DFT results

bare NiSi (010) substrate (Pnma axes, b < a, c), I atom (bonded to Ti, and to 2 Ni of the surface) of intact adsorbed TiI4, coverage 0.89 per nm² by RPBE ΔSCF on r2SCAN+rVV10 geometries (remark: its lab check passed, but had no case like this; the thin slab distorts; the surface is metastable, as it has a lower form; partly dissociated, with a bond stretched by over 18%; at best metastable, as a reacted form is lower) -> core-level I 3d5/2 binding energy (from the Fermi level, calibrated to one measured line) 619.57 eV
clean InP(110) slab, I atom (bonded to In of the surface) of reacted SiH2I2 (split into H2ISi (on In and P) and I (on In)), coverage 0.68 per nm² by HSE06 ΔSCF on r2SCAN+rVV10 geometries (remark: its lab check passed, but had no case like this; other products may be lower) -> core-level I 3d5/2 binding energy (from the vacuum level of the adsorbate-free surface, calibrated to one measured line) 623.76 eV
clean monoclinic HfO2(-111) slab, I atom (in I3Si; bonded to Si, and to Hf of the surface; one of 2 alike) of reacted SiI4 (split into I3Si (on Hf and O) and I (on Hf)), coverage 0.76 per nm² by PBEsol ΔSCF on r2SCAN+rVV10 geometries (remark: its lab check passed, but had no case like this; other products may be lower) -> core-level I 3d5/2 binding energy (from the vacuum level of the adsorbate-free surface, calibrated to one measured line) 625.94 eV
α-cristobalite SiO2(101) surface with 4.9 single silanol groups per nm², I atom (bonded to In; accepting an H bond from O; one of 3 alike) of intact adsorbed InI3, coverage 0.61 per nm² by r2SCAN ΔSCF on r2SCAN+rVV10 geometries (remark: its lab check passed, but had no case like this) -> core-level I 3d5/2 binding energy (from the vacuum level of the adsorbate-free surface, calibrated to one measured line) 625.51 eV
bare (111)-oriented platinum surface, I atom (bonded to 3 Pt of the surface; one of 2 alike) of reacted SiH2I2 (split into SiH (on Pt), H (on Pt) and 2 × I (on Pt)), coverage 0.94 per nm² by PBEsol ΔSCF on r2SCAN+rVV10 geometries (remark: its lab check passed, but had no case like this; other products may be lower) -> core-level I 3d5/2 binding energy (from the Fermi level, calibrated to one measured line) 619.64 eV
Si0.5Ge0.5(100)-(2×1), with one Cl on each dimer atom, I atom (in H2ISi; bonded to Si) of reacted SiH2I2 (split into ClH2ISi (with Cl from the slab, with no bond to the surface) and I (on Ge)), coverage 0.82 per nm² by PBEsol ΔSCF on r2SCAN+rVV10 geometries (remark: its lab check passed, but had no case like this; one random arrangement of the alloy; other products may be lower) -> core-level I 3d5/2 binding energy (from the vacuum level of the adsorbate-free surface, calibrated to one measured line) 625.70 eV
clean monoclinic ZrO2(-111) slab, I atom (bonded to Zr of the surface) of intact adsorbed SiH2I2, coverage 0.75 per nm² by HSE06 ΔSCF on r2SCAN+rVV10 geometries (remark: its lab check passed, but had no case like this; partly dissociated, with a bond stretched by over 18%; at best metastable, as a reacted form is lower) -> core-level I 3d5/2 binding energy (from the vacuum level of the adsorbate-free surface, calibrated to one measured line) 624.20 eV